First-principles data

formula; symmetry; method; lowest optical phonon at the zone centre (negative if imaginary) [cm⁻¹]
CoHfO3; R-3; PET-OMat-S (machine-learned potential); 111.0